Computed values

According to r2SCAN+D3(BJ)-ATM, Re substituting for Mg in MgO (space group Fm-3m) (1 in 27) has a substitution energy of 8.11 eV.
According to rVV10, a sheet of In2TeSe (space group Cm) (2 layers) has a calculated smallest direct gap of 1.114 eV.
According to HISS, a neutral Ni antisite on the Se site (Ni_Se) (site 3 of 3) in a sheet of ordered NiSe₁.₅S₀.₅ (36-atom supercell) has a calculated gap between filled and empty levels of 0.000 eV.
At the DFT (PBEsol) level, BaAu₂Ga₂ (space group I4/mmm) shows a volume of 22.4 Å³/atom.
At the r2SCAN+D3(BJ)+SOC level, a (100) slab of LaRhGa (space group P4/nmm) (10.7 Å thin film) shows a work function of 3.20 eV.
According to HSE06+D3(BJ), ordered Hf₀.₅Zr₀.₂₅Ti₀.₂₅Se₂ (space group C2/m) has a calculated widest gap near the Fermi level of 0.766 eV and a calculated gap between filled and empty levels of 0.766 eV.
At the hybrid DFT (HSE06) level, a (112̄0) slab of La₂BiTe (space group R3̄m) (6.9 Å thin film) (remark: doubtful: it includes the strain energy of another functional's geometry) shows a surface energy of 0.84 J/m2.
At the DFT (r2SCAN) level, a neutral S self-interstitial (Sᵢ) in B1 neptunium monosulfide (32-atom supercell) shows a density of states within about 0.4 eV of the Fermi level of 0.591 states/eV per atom, a spin polarisation near the Fermi level of 24.61 %, a net spin moment of the cell of 67.58 μB and a largest spin moment on one atom of 3.683 μB.